formula & system & method & remark & result \\
\hline
wurtzite Al0.75Sc0.25N containing 8.33 at.% gallium relative to total cations & (0001) film at -1% biaxial strain, one quasi-random Al32Sc12Ga4N48 cell, uniform polarization reversal through the layered hexagonal structure & r2SCAN+rVV10 & - & volume per cation site (TS) 20.13 Å³; saddle-point c/a ratio 1.430; computed electronic band gap (at the transition state) 2.17 eV \\
reaction CrF2(g) + e⁻ → CrF⁻(g) + F(g) & - & ωB97M-V//ωB97X-D3(BJ) & not checked against measurements & thermochemical threshold Eth(0 K) 4.22 eV \\
gas-phase reaction Al(NHtBu)3 → Al(NH2)(NHtBu)2 + Me2C=CH2 & - & ωB97M-V//PBE0-D3(BJ) & not checked against measurements & reaction enthalpy at 298 K 54.4 kJ mol⁻¹; free energy change ΔG for the reaction at 298 K, 1 bar -6 kJ mol⁻¹; free energy change ΔG for the reaction at 500 K, 1 bar -50 kJ mol⁻¹; free energy change ΔG for the reaction at 700 K, 1 bar -94 kJ mol⁻¹ \\
a free-standing (0001) film of 8 cation layers cut from α (corundum, R-3c) Al2O3 & indexed on a 4.8 × 4.8 × 13.0 Å cell, with 3 H2O taken up on each face per 20 Å² cell & r2SCAN+rVV10 & not checked against measurements & average bond length in cation layer 1 from the surface (averaged over both surfaces) 1.885 angstrom; average bond length in cation layer 2 from the surface (averaged over both surfaces) 1.906 angstrom; average bond length in cation layer 3 from the surface (averaged over both surfaces) 1.899 angstrom; average bond length in cation layer 4 from the surface (averaged over both surfaces) 1.898 angstrom \\
gas-phase ion-pair formation e⁻ + SiF(OMe)2 → SiF(OMe)⁻ + OCH3⁺ (rearranged) + e⁻ & - & r2SCAN-D4//ωB97X-D3(BJ) & not checked against measurements & thermochemical threshold Eth(0 K) 10.16 eV \\
amorphous In-Zn oxide (In:Zn = 5:1) & O atom (neighbours In at 2.05 Å (which has 5 O), In at 2.06 Å (5 O), In at 2.14 Å (5 O)), defect-free, quenched sample 2 & r²SCAN & not checked against measurements; a learned potential made the glass & O 1s binding energy shift in the initial-state approximation, relative to the O mean in the pristine film -0.33 eV \\
Si(111), with one CH3 on each top Si atom & etch step (*Si)3Si(CH3) + H2O(g) + H2O(g) → (*Si)2Si(CH3)(OH) + *SiH + H2O(g) (H2O breaking the Si-Si back bond, with a second H2O as the proton's relay), 1.15 nm² cell & RPBE//r2SCAN+rVV10 & r2SCAN+rVV10 missed its lab check on barriers; a higher saddle may lie on the way; the saddle covers only a later part of the step; the saddle covers only part of the step & reverse barrier from the adsorbed products 3.12 eV \\
scandium-doped tetragonal HfO2 (space group P42/nmc) with Sc on 6.25% of its cation sites and compensating vacancies on 1.56% of its O sites & clamped to the polar phase's (111) plane at -2% biaxial strain, in its own lowest orientation, one quasi-random Hf30Sc2O63 cell & DFT-LDA & not checked against measurements & computed electronic band gap (counting any defect levels) 4.21 eV \\
hydrogenated amorphous silicon carbonitride (SiCN:H) with 39% H (modelled as Si36N22C28H54) & reaction Si-C + H2O → Si-OH + H-C of one molecule with one Si-C bond, at one 1.89 Å bond picked as typical, with the attacked Si bonded to 3 N and 1 C, and the leaving C to 2 H and 2 Si at angles of 107°, 110° and 115° to the bond & r2SCAN+rVV10 & barely checked against measurements; the glass is a bond-switching model; probably about 0.2 eV too low, to judge by coupled cluster on molecules & energy of the transition state with respect to the separated reactants (free molecule and glass) 2.36 eV; transition-state energy above the molecule's lowest state beside the bond 2.82 eV \\
reaction WHF4(g) + e⁻ → WHF3⁻(g) + F(g) & - & r2SCAN-D4//ωB97X-D3(BJ) & not checked against measurements; a ground state's spin is unsure & thermochemical threshold Eth(0 K) 3.84 eV \\
TiCl4 adsorbate on monoclinic ZrO2(001) bearing 7.5 bridging F per nm² from fluorination & coverage 0.93 per nm², intact & r2SCAN+rVV10 & - & deformation energy of the surface 0.88 eV; adsorbate strain energy (distortion/interaction analysis) 1.57 eV; interaction term of the adsorption energy, with adsorbate and surface in their deformed geometries -4.41 eV; E_ads,nl (nonlocal dispersion part of the adsorption energy) -0.53 eV; ΔZPE of adsorption 0.03 eV; highest harmonic vibrational frequency of the adsorbate 651 cm^-1 \\
the second transition state in the aqueous cleavage of the Si-Ge bond of Si(GeH3)(OH)2-GeH3 (a cluster model of SiGe) by HF with H3O⁺ & 3 further explicit waters, etchant at 1 mol/L, its parts already together, associative path; at this point: Si-Ge breaks & B3LYP-D4/C-PCM & - & length of the Si–Ge bond to the leaving group 3.304 angstrom; imaginary-mode frequency νi (magnitude) 63 cm^-1 \\
In-Ga-Zn oxide (amorphous, 3:1:2 metal atomic ratio) & In atom (bonded to 5 O at 2.09 to 2.31 Å), defect-free, quenched sample 2 & r²SCAN & such values missed their lab check, which had only other elements; a learned potential made the glass & ¹¹⁵In nuclear quadrupole coupling constant (C_Q) -207 MHz; electric field gradient asymmetry parameter 0.62 \\
(0001)-oriented wurtzite-type GaN between N-terminated MoN(0001) electrodes at zero bias & 8 cation planes thick, NiAs-type MoN strained to fit the film, abrupt single-domain model & LDA on r2SCAN+rVV10 geometries & the same calculation in HSE06 missed its lab check; an electrode reconstructed; carriers spilled into the film in r2SCAN+rVV10, so barriers and fields reflect a pinned band edge, not the interface; in GaN, electron barriers came out too high and hole barriers too low & conduction-band offset from the electrode Fermi level (P away from the interface) -0.79 eV; electron barrier height for polarization directed toward the interface 1.38 eV; hole injection barrier at the electrode from which the polarization points away 2.70 eV; hole barrier height for polarization directed toward the interface 0.53 eV \\
amorphous SiO2 with 4.1 Si-CH3 per nm² & etch step (*O)3Si(CH3) + HF(g) + NH3(g) → (*O)3SiF + CH4(g) + NH3(g) (HF replacing CH3, with NH3 as the proton's relay), at the Si that starts bonded to O at 1.62, O at 1.64, O at 1.67 and C at 1.85 Å, whose 1.85 Å bond breaks, 1.45 nm² cell & r2SCAN+rVV10 & may include the release of crowding strain; one patch of a glass that a learned potential made; one site of one small amorphous model & change in zero-point energy from isolated reactants to isolated products 0.04 eV \\
OH-terminated amorphous Ta2O5 (4.7 OH nm⁻²) & tricarbonyl(trimethylenemethane)ruthenium adsorbed on a full inhibitor layer of aniline (bound by aniline + OH* → C6H6N* + H2O; 3.9 per nm²), 1.27 nm² cell, gas at 10 Pa & transition-state theory on rev-vdW-DF2//r2SCAN+rVV10 & not checked against measurements; one patch of a glass that a learned potential made; the slab has a lower form; with estimated vibrations & log10 θeq of the intact molecule at 250 °C, neglecting reactions -10.0 \\